{"formula": "ruthenium aluminide (RuAl)", "sg": "Pm-3m, no. 221", "case": "(211) surface", "xc": "RPBE//rev-vdW-DF2", "remark": "not checked against measurements", "surface energy γ [J/m^2]": 2.35}
{"formula": "copper (Cu)", "sg": "Fm-3m, no. 225", "case": "(132) surface, unreconstructed, vicinal to (111)", "xc": "r2SCAN+rVV10 on rescaled PBEsol geometries", "remark": "not checked against measurements", "surface energy γ [J/m^2]": 2.12, "lab value": "Cu (Fm-3m): mean surface energy 1.725 J/m²"}
{"formula": "slab model of the monoclinic ZrO2 (110) surface (P21/c, free-standing, 8 cation layers)", "case": "1×2 cell, bare", "xc": "one-shot HSE06 on r2SCAN+rVV10 orbitals and geometries", "remark": "not checked against measurements", "surface energy γ (mean of both faces) [J/m^2]": 1.37, "excess energy over the monoclinic bulk crystal (space group P21/c) [meV per cation]": 412.2}
{"formula": "a free-standing (001) film of 4 cation layers cut from monoclinic (P21/c) Hf0.5Zr0.5O2", "case": "Hf and Zr in alternate planes, with 2 H2O taken up on each face per 27 Å² cell", "xc": "one-shot HSE06 on r2SCAN+rVV10 orbitals and geometries", "remark": "the same calculation in r2SCAN+rVV10 missed its lab check", "surface energy γ (mean of both faces, relative to the crystal and free H2O at 0 K) [J/m^2]": 0.03, "energy of adsorption on the initially bare film, per H2O (negative when energetically favoured) [eV]": -1.235}
{"formula": "tungsten disilicide (WSi2)", "case": "(3 2 -1) surface plane, C11b structure, unreconstructed, vicinal to (110), lowest-energy edge termination in PBEsol at midway chemical potentials, whose least coordinated atom is Si with 5 neighbours, stoichiometric", "xc": "LDA on rescaled PBEsol geometries", "remark": "not checked against measurements", "surface energy γ [J/m^2]": 2.71}
{"formula": "unsupported 5-cation-layer HfO2 (111) slab cleaved from the centrosymmetric orthorhombic Pbcn phase", "case": "indexed on a 4.9 × 5.7 × 5.2 Å cell, with 4 H2O taken up on each face per 48 Å² cell", "xc": "one-shot HSE06 on r2SCAN+rVV10 orbitals and geometries", "remark": "the same calculation in r2SCAN+rVV10 missed its lab check", "surface energy γ (mean of both faces, relative to the crystal and free H2O at 0 K) [J/m^2]": -0.24, "energy of adsorption on the initially bare film, per H2O (negative when energetically favoured) [eV]": -1.196}
{"formula": "free-standing wz-ZnO(10-10) (bulk space group P6_3mc, thickness of 6 cation layers)", "case": "2×1 cell, with 1 × (3 O replaced by 2 N) on each face per 34 Å² cell", "xc": "LDA on r2SCAN+rVV10 geometries", "remark": "not checked against measurements", "surface energy γ (mean of both faces, relative to the crystal and free NH3 and H2O at 0 K) [J/m^2]": 3.06, "energy relative to the bulk wurtzite (P63mc) phase and free NH3 and H2O at 0 K [meV per cation]": 535.1, "ΔE_rxn for the bare film reacting with NH3 to release H2O, per 3 O exchanged for 2 N (negative = exothermic) [eV]": 4.043, "unsigned vacuum potential jump ΔV_vac between opposite faces [eV]": 0.01}
{"formula": "zirconium disilicide (ZrSi2)", "sg": "Cmcm, no. 63", "case": "(111) surface, outer planes as cut: Zr/Si/Si2/Si at depths of 0.0/0.1/0.9/1.7 Å, axes: 3.7 × 14.8 × 3.7 Å", "xc": "rev-vdW-DF2", "remark": "not checked against measurements", "surface energy γ [J/m^2]": 1.87}
{"formula": "ruthenium monosilicide (RuSi)", "sg": "Pm-3m, no. 221", "case": "(211) surface", "xc": "rev-vdW-DF2", "remark": "not checked against measurements", "surface energy γ [J/m^2]": 2.16}
{"formula": "PdAl (201) surface", "sg": "P2_13, no. 198", "case": "outer planes as cut: Pd/Pd/Pd/Pd at depths of 0.0/0.2/0.6/0.8 Å", "xc": "optB88-vdW//rev-vdW-DF2", "remark": "not checked against measurements", "surface energy γ (at mid-range chemical potentials) [J/m^2]": 1.97}
{"formula": "free-standing (100) film of 8 cation layers cut from body-centred tetragonal (P42/mnm) GaN", "case": "indexed on a 5.5 × 5.5 × 3.2 Å cell, bare", "xc": "r2SCAN on r2SCAN+rVV10 geometries", "remark": "not checked against measurements", "surface energy γ (mean of both faces) [J/m^2]": 1.29, "total energy minus that of bulk wurtzite (B4, P63mc) [meV per cation]": 289.0, "energy of the crystal that it was cut from relative to the bulk wurtzite (P63mc) phase [meV per cation]": 112.8, "unsigned vacuum potential jump ΔV_vac between opposite faces [eV]": 0.00}
{"formula": "CuAl (110) surface", "sg": "C2/m, no. 12", "case": "outer planes as cut: Al/Cu/Al/Cu at depths of 0.0/0.5/0.8/1.0 Å, axes: 12.1 × 4.1 × 6.9 Å", "xc": "r2SCAN+rVV10//rev-vdW-DF2", "remark": "not checked against measurements", "surface energy γ (at mid-range chemical potentials) [J/m^2]": 1.88}
{"formula": "a free-standing (001) film of 16 cation layers cut from rutile (P42/mnm) TiO2", "case": "bare", "xc": "LDA on r2SCAN+rVV10 geometries", "remark": "not checked against measurements", "surface energy γ (mean of both faces) [J/m^2]": 1.63, "unsigned vacuum potential jump ΔV_vac between opposite faces [eV]": 0.01}
{"formula": "substrate-free (100) film of beta-Ga2O3 (C2/m) made up of 6 cationic layers", "case": "indexed on a 12.2 × 3.0 × 5.8 Å cell, 2×1 cell, with 2 × (O replaced by 2 F) on each face per 35 Å² cell", "xc": "LDA on r2SCAN+rVV10 geometries", "remark": "not checked against measurements", "surface energy γ (mean of both faces, relative to the crystal and free HF and H2O at 0 K) [J/m^2]": 0.14, "energy relative to the bulk β (C2/m) phase and free HF and H2O at 0 K [meV per cation]": 25.9, "reaction energy ΔEr of the pristine film with HF, releasing H2O, per O replaced by 2 F (negative if favourable) [eV]": -0.699, "unsigned vacuum potential jump ΔV_vac between opposite faces [eV]": 0.00}
{"formula": "titanium disilicide (TiSi2)", "sg": "Fddd, no. 70", "case": "(111) surface, outer planes as cut: Si/Si/Si/Si at depths of 0.0/0.9/1.2/2.2 Å, axes: 4.8 × 8.3 × 8.5 Å", "xc": "rev-vdW-DF2", "remark": "not checked against measurements", "surface energy γ (at mid-range chemical potentials) [J/m^2]": 2.00, "surface energy γ (Si-poor limit) [J/m^2]": 2.06, "surface energy γ (Si-rich limit) [J/m^2]": 1.94}
{"formula": "vanadium disilicide (VSi2)", "sg": "P6_222, no. 180", "case": "(10-11) surface, outer planes as cut: Si/VSi/V/VSi at depths of 0.0/0.5/1.1/1.7 Å", "xc": "rev-vdW-DF2", "remark": "not checked against measurements", "surface energy γ (at mid-range chemical potentials) [J/m^2]": 2.44, "surface energy γ (Si-poor limit) [J/m^2]": 2.36, "surface energy γ (Si-rich limit) [J/m^2]": 2.51}
{"formula": "NiSi2", "case": "(132) surface, fluorite structure, unreconstructed, terrace ending in a whole Si-Ni-Si layer, vicinal to (111), second lowest-energy edge termination in PBEsol at midway chemical potentials, whose least coordinated atom is Si with 5 neighbours, with 1 more Si atom per period than the crystal and its terraces would have", "xc": "r2SCAN+rVV10 on rescaled PBEsol geometries", "remark": "not checked against measurements", "surface energy γ (chemical potentials midway between the pure elements' limits) [J/m^2]": 1.65}
{"formula": "WAl5 (10-11) surface", "sg": "P6_322, no. 182", "case": "outer planes as cut: Al/W/Al/Al at depths of 0.0/0.3/0.6/1.0 Å", "xc": "RPBE//rev-vdW-DF2", "remark": "not checked against measurements", "surface energy γ (at mid-range chemical potentials) [J/m^2]": 1.87}
{"formula": "iridium monosilicide (IrSi)", "sg": "Pnma, no. 62", "case": "(102) surface, outer planes as cut: Si/Ir/Ir/Si at depths of 0.0/0.6/1.1/1.7 Å, axes: 5.6 × 3.3 × 6.3 Å", "xc": "r2SCAN+rVV10//rev-vdW-DF2", "remark": "not checked against measurements", "surface energy γ [J/m^2]": 3.21}
{"formula": "Ag", "sg": "Fm-3m", "case": "(557) surface, unreconstructed, vicinal to (111)", "xc": "RPBE on rescaled PBEsol geometries", "remark": "not checked against measurements", "surface energy γ [J/m^2]": 0.60, "lab value": "Ag (Fm-3m): mean surface energy 1.13 J/m² (solid-vapor)"}
{"formula": "PtAl2", "sg": "Fm-3m", "case": "(331) surface, outer planes as cut: Al/Pt/Al/Al at depths of 0.0/0.3/0.7/1.4 Å", "xc": "rev-vdW-DF2", "remark": "not checked against measurements", "surface energy γ [J/m^2]": 1.49}
{"formula": "NbAl3", "sg": "I4/mmm", "case": "(103) surface, outer planes as cut: Al/Nb/Al/Al at depths of 0.0/0.6/1.2/1.7 Å, axes: 3.8 × 3.8 × 8.6 Å", "xc": "rev-vdW-DF2", "remark": "not checked against measurements", "surface energy γ (at mid-range chemical potentials) [J/m^2]": 2.71, "surface energy γ (Al-poor limit) [J/m^2]": 2.64, "surface energy γ (Al-rich limit) [J/m^2]": 2.78}
{"formula": "isolated slab of 6 cation layers cleaved from bulk α-Al2O3 (corundum, R-3c) along the (11-20) plane", "case": "indexed on a 4.8 × 4.8 × 13.0 Å cell, at -2% biaxial strain, bare", "xc": "PBEsol on r2SCAN+rVV10 geometries", "remark": "not checked against measurements", "surface energy γ (mean of both faces, relative to the equally strained crystal) [J/m^2]": 2.12, "energy relative to the bulk α (corundum, R-3c) phase without strain [meV per cation]": 418.5, "energy of the equally strained crystal that it was cut from relative to the bulk α (corundum, R-3c) phase without strain [meV per cation]": 42.3, "unsigned vacuum potential jump ΔV_vac between opposite faces [eV]": 0.00}
{"formula": "ScSi", "sg": "Cmcm", "case": "(110) surface, outer planes as cut: Sc/Si/Si/Sc at depths of 0.0/1.0/1.6/2.7 Å, axes: 4.0 × 9.9 × 3.7 Å", "xc": "RPBE//rev-vdW-DF2", "remark": "not checked against measurements", "surface energy γ [J/m^2]": 1.68}
{"formula": "nickel monoaluminide (NiAl)", "sg": "Pm-3m, no. 221", "case": "(430) surface, unreconstructed, vicinal to (110), second lowest-energy edge termination in PBEsol at midway chemical potentials, whose least coordinated atom is Ni with 8 neighbours, with 0.5 fewer Al atoms per period than the crystal and its terraces would have", "xc": "LDA on rescaled PBEsol geometries", "remark": "not checked against measurements", "surface energy γ (chemical potentials midway between the pure elements' limits) [J/m^2]": 2.26}
{"formula": "nickel monosilicide (NiSi)", "sg": "Pnma, no. 62", "case": "(001) surface, outer planes as cut: Si/Ni/Ni/Si at depths of 0.0/0.6/1.3/1.9 Å, axes: 5.2 × 3.4 × 5.6 Å", "xc": "optB88-vdW//rev-vdW-DF2", "remark": "not checked against measurements", "surface energy γ [J/m^2]": 1.95}